Simulation summary

We ran r²SCAN+rVV10 on the reaction P-O + H2S → P-SH + H-O of one molecule with one P-O bond in BPSG oxide with atomic ratios B/Si = 3/14 and P/Si = 2/14 (simulation cell Si28B6P4O75) (at a representative 1.59 Å P–O bond, attacked P coordinated by 4 O, leaving O by 1 P and 1 Si, P–O–Si angle 129°) (remark: the glass is a bond-switching model) and found that its zero-point correction ΔE_ZPE for the intact molecule adjacent to the bond before reaction (vs. isolated molecule and pristine glass) is 0.09 eV and its zero-point vibrational energy correction to the reaction energy (isolated molecule and bare glass as reactants) is 0.14 eV.
When the reaction Si-C + CH3OH → Si-OCH3 + H-C of one molecule with one Si-C bond in hydrogenated amorphous silicon carbide (SiC:H) with 42% H (modelled as Si40C44H60) (at one 1.91 Å bond picked for a low transition state, with the attacked Si bonded to 1 H and 3 C, and the leaving C to 1 H and 3 Si at angles of 101°, 103° and 131° to the bond) is calculated with r²SCAN+rVV10 (remark: the glass is a bond-switching model), the zero-point correction ΔE_ZPE for the intact molecule adjacent to the bond before reaction (vs. isolated molecule and pristine glass) is 0.09 eV, the change in zero-point energy from the isolated gas molecule and empty glass to the transition state is 0.04 eV and the zero-point vibrational energy correction to the reaction energy (isolated molecule and bare glass as reactants) is 0.11 eV.